Formula & Space group & Case & Method & Remark & Result \\
\hline
intermediate in the gas-phase formation of CuH and AlH2I from CuI and AlH3 via ligand exchange & - & singlet spin state, old bonds retained alongside the new & ωB97M-V//ωB97X-D3(BJ) & not checked against measurements & enthalpy relative to the separated reactants at 298 K -157.3 kJ mol⁻¹ \\
diamond cubic Si & - & O–Au defect pair (O(i)–Au(Si)), charge 0, spin 1/2, about Cs symmetry, nucleus: Si with 4 Si at 2.36 Å, 3.83 Å from the atom with the most spin, mean of 2 alike & HSE & the isotropic part lacks core polarization & ²⁹Si Fermi contact term -23.1 MHz; axial component b of the ²⁹Si hyperfine tensor (A∥ = a + 2b) -4.49 MHz \\
isolated neutral Na–Pb diatomic system & - & lowest state found, referenced to the free atoms & scalar-relativistic Hartree-Fock & not checked against measurements; lacks spin-orbit coupling, which matters here & interatomic potential at 0.9 Å 190.0 eV; interatomic potential at 1 Å 123.1 eV; interatomic potential at 1.1 Å 79.50 eV; interatomic potential at 1.2 Å 52.09 eV; interatomic potential at 1.3 Å 34.79 eV; interatomic potential at 1.4 Å 23.71 eV \\
alpha-quartz O2Si & - & O–C defect pair (O(i)–C(Si)), charge +1, spin 1/2, about C1 symmetry, nucleus: O with 1 O at 1.33 Å, part of the defect and with the most spin & DD-PBE0 on HSE06 geometries & - & isotropic hyperfine parameter a for ¹⁷O -62.3 MHz; b(¹⁷O) in A∥ = a + 2b -129 MHz; nuclear quadrupole coupling constant of ¹⁷O 20.8 MHz; net spin within the atom's Voronoi cell 0.762 electrons \\
the gas-phase dissociative electron attachment e⁻ + Ge(OH)(OiPr) → Ge(OiPr)⁻ + OH & - & - & CCSD(T)//ωB97X-D3(BJ) & not checked against measurements & thermochemical threshold at 0 K 3.86 eV \\
clean (100) surface of TiN & - & reaction MoO2Cl2 → MoO2Cl* + Cl* at a full inhibitor layer of butanal (bound by butanal → C4H7O* + ½ H2; 5.6 per nm²), at a gas pressure of 10 Pa, in a 1.78 nm² simulation cell & transition-state theory on rev-vdW-DF2//r²SCAN+rVV10 & not checked against measurements; from a constrained structure, not a true saddle; its electronic state is in doubt; the top may be a constrained point on the way into the layer; with estimated vibrations & Arrhenius activation energy referenced to the adsorbed state at 400 °C 1.09 eV; log10 of the rate constant from the adsorbed state in s⁻¹ at 400 °C 4.0; log₁₀ of the forward reaction rate per surface site (s⁻¹) at 400 °C, back reaction ignored -5.5 \\
OH-terminated amorphous HfO2 (6.7 OH nm⁻²) & - & reaction Hf(NMe2)4 → HfC8H24N4(H)* (in which the surface's O-H bond parts, with what it took from the surface in brackets; Hf(NMe2)4 = tetrakis(dimethylamido)hafnium) at a full inhibitor layer of acetylacetone (enol) (bound by Hacac + OH* → C5H7O2* + H2O; 3.3 per nm²), less one molecule per cell,, 1.19 nm² surface unit cell & ωB97M-V//r²SCAN+rVV10 & not checked against measurements; one patch of a glass that a learned potential made & reaction energy with the products still adsorbed, referenced to the separated reactants -0.87 eV \\
InGaZnO4 & P2/m & vacancy of Ga, with its cations ordered, in its lowest form at each charge & DD-r²SCAN & a doubtful state; the supercell may bias an open shell's anisotropy; not checked against measurements & slope of the defect formation energy versus biaxial strain in the (001) plane (tensile positive) for charge state 0 -163 meV/%; strain derivative of the defect formation energy under uniaxial tension along [100], charge state 0 -59 meV/% \\
ligand redistribution ZrCl4(g) + Al(C2H5)3(g) → Zr(C2H5)Cl3(g) + Al(C2H5)2Cl(g) & - & - & ωB97M-V//ωB97X-D3(BJ) & not checked against measurements & enthalpy of reaction at 298 K 3.6 kJ mol⁻¹; ΔrG(100 °C, 1 bar) -6.9 kJ mol⁻¹; ΔrG(200 °C, 1 bar) -10.0 kJ mol⁻¹; ΔrG(300 °C, 1 bar) -13.2 kJ mol⁻¹; ΔrG(400 °C, 1 bar) -16.4 kJ mol⁻¹ \\
sapphire (Al2O3) & - & H–Ga defect pair (H(i)–Ga(Al)), charge +1, C1 symmetry, local vibrational mode: the highest of 3, mainly a stretch of O-H & r²SCAN & rough, as the stretch pulls hard on its neighbours & H→D isotope shift of the defect's harmonic vibrational frequency -868.5 cm^-1; harmonic H/D frequency ratio with the defect's H replaced by D 1.374; ¹⁶O → ¹⁸O isotope shift of the harmonic frequency for an O atom 0.99 Å from the defect H atom -10.1 cm^-1 \\
gaseous InH(NMe2)2 & - & name: bis(dimethylamido)hydridoindium & ωB97M-V without VV10//ωB97X-D3(BJ) & not checked against measurements & static isotropic electronic polarizability α_iso 16.4 Å³ \\
a-SiCN:H with 39 at.% H (modeled as Si36N22C28H54) & - & reaction Si-CH3 + HF → Si-F + CH4 of one molecule with one Si-CH3 bond, single site chosen for a low-energy product: bond length 1.85 Å, Si under attack with 2 N and 2 C neighbors, departing C with 3 H and 1 Si neighbors and angles to the bond of 108°, 110° and 114° & transition-state theory on r²SCAN+rVV10 & not checked against measurements; the glass is a bond-switching model; the highest of 2 saddles; no tunnelling or back reaction & common logarithm of the preexponential factor A in s⁻¹ (T = 900 °C, zero-point contribution included) 12.6 \\
amorphous Ga2O3 & - & O atom (bonded to 3 Ga at 1.83 to 1.99 Å) (the 2nd highest in coupling of 3 such), defect-free, quenched sample 2 & HSE06 on r²SCAN geometries & such values missed their lab check; a learned potential made the glass & NQCC C_Q for ¹⁷O 5.76 MHz \\
a rearranged form of fluorinated wurtzite ZnO(10-10), with F, after adsorbing 0.7 HF per nm² & - & 1.34 nm² cell & HSE06//r²SCAN+rVV10 & a rebuilt layer, which a real surface needn't reach & shift of the vacuum level from the unmodified surface, relative to the potential deep in the slab -0.35 eV \\
Sc_ad on free-standing ML 2H-WS2 & - & - & dielectric-dependent range-separated hybrid r²SCAN & a charge is only barely stable & lowest-energy charge state for a mid-gap Fermi level 1 e; stable charge state, max. 2 e; minimum stable charge state -1 e \\
CF3⁻ + Si DEA channel of gaseous Si(CF3) & - & - & B2GP-PLYP-D3(BJ)//ωB97X-D3(BJ) & not checked against measurements & thermochemical threshold at 0 K 1.10 eV \\